First-principles data

- bare Co(0001), surface Co atom (bonded to 9 Co, and to N and 3 Si of the adsorbate; level with the adsorbate-free surface's top heavy atom) beside reacted trisilylamine (split into H8NSi3 (on Co) and H (on Co)), coverage 1.19 per nm²: RPBE ΔSCF on r2SCAN+rVV10 geometries (remark: its lab check passed, but had no case like this; its calibration, in a metal, may not carry over; other products may be lower; about the mean of a spin-split line) Co 2p3/2 core-level binding energy relative to E_F (calibrated against one experimental peak) 778.28 eV
- uncovered (111) face of CoSi2 with a terminal silicon–cobalt–silicon trilayer, surface Co atom (bonded to 7 Si, and to Ta of the adsorbate; 0.3 Å below the adsorbate-free surface's top heavy atom) beside intact adsorbed TaCl5, coverage 0.91 per nm²: RPBE ΔSCF on r2SCAN+rVV10 geometries (remark: its lab check passed, but had no case like this; its calibration, in a metal, may not carry over; at best metastable, as a reacted form is lower) Co 2p3/2 core-level binding energy relative to E_F (calibrated against one experimental peak) 778.78 eV